Calculated properties

Compound	Space group	Case	Method	Electron effective mass [m0]
Ba2 O6 Ti1 Zr1	P4/mmm, tetragonal	uniaxial strain ε = +1% along [001]	GLLB-SC	0.85